Within PBE+D3(BJ), HfSnP2I2 (Pm) (ε_biax = -3% in the (100) plane) is found to have a largest P–ligand distance in the first coordination shell of 2.621 Å and an ε⊥ (normal to the (100) plane) of 2.750 %.
Within PBE, NaCrP2S7 (C2) (ε_biax = -1.2% in the (001) plane) is found to have a largest P–ligand distance in the first coordination shell of 2.133 Å and an ε⊥ (normal to the (001) plane) of 0.718 %.
Within r2SCAN, In3PAsSb (Cm) ([100] axis strained uniaxially by +3%) is found to have a largest P–ligand distance in the first coordination shell of 2.607 Å and an average Poisson strain of -0.655 %.
Ga6PAs2Sb3 (Pm) ([010] axis strained uniaxially by +1%) was studied in PBEsol, where its largest P–ligand distance in the first coordination shell equals 2.477 Å.
Zr7P4O8 (P-1) ([010] axis strained uniaxially by +1%) was studied in r2SCAN, where its largest P–ligand distance in the first coordination shell equals 2.739 Å and its average Poisson strain equals -0.304 %.
Within PBEsol, GeSi2P4 (P21/m) (-2.4% biaxial strain in the (100) plane) is found to have a largest P–ligand distance in the first coordination shell of 2.369 Å and an ε⊥ (normal to the (100) plane) of 3.338 %.
Within PBE, Al6N5P (Cm) (ε_biax = -3% in the (001) plane) is found to have a largest P–ligand distance in the first coordination shell of 2.235 Å and an ε⊥ (normal to the (001) plane) of 2.189 %.
Within PBEsol, Na3MnCPO7 (P21/m) (-2% uniaxial strain along [001]) is found to have a largest P–ligand distance in the first coordination shell of 1.562 Å and an average Poisson strain of 0.817 %.